DFT results

According to MS-PBEl, germanium carbide (P3m1, no. 156) (remark: doubtful: it includes the strain energy of another functional's geometry) has a formation energy of 0.35 eV/atom.